{"compound": "freestanding HfO2 membrane with (101) faces and 6 cation layers, derived from the tetragonal P42/nmc polymorph", "system": "indexed on a 3.6 × 3.6 × 5.2 Å cell, bare, doped with 1 N for O and 1 F for O per 45 Å² cell, dopants in the outermost cation layer", "method": "r²SCAN+rVV10", "remark": "not checked against measurements; the doped film is only metastable", "solution energy (taking up HF and NH3 and giving off H2O) [eV per N]": 1.112, "change on doping in the vacuum-level step (face near the dopants minus far face) [eV]": -0.31}
{"compound": "substrate-free Hf0.5Zr0.5O2 film with a thickness of 6 cation layers, cut parallel to the (001) plane of the polar Pca21 crystal", "system": "polar axis c, Hf and Zr in alternate planes, 1×2 cell, with 2 × (OH⁻ added on the positive face and H⁺ added on the negative face), doped with 2 N for O and 1 O vacancy per 53 Å² cell, dopants in the outermost cation layer at the polarization's positive face", "method": "one-shot HSE06 on r²SCAN+rVV10 orbitals and geometries", "remark": "not checked against measurements; includes a lasting rearrangement of the host", "solution energy (taking up NH3 and giving off H2O) [eV per N]": 2.000}